DFT results

Ni3Al (Pm-3m), P trapped at a vacancy of Al, P next to 12 Ni by r2SCAN meta-GGA (remark: run without spin, though r2SCAN would give the crystal moments) → d_min(P-Ni) 2.45 Å, P–vacancy distance (vacancy on the nearest ideal Al site) 0.00 Å